Simulation summary

Calculations on a (100)-oriented surface of Sc₅AlN₆ (space group C2/m) (9.4 Å thick film) with PBE yield an average nearest-neighbor distance of 2.075 Å, a vertical distance between the film's topmost and bottommost nuclei of 7.620 Å and a shortest nearest-neighbor distance of 1.955 Å.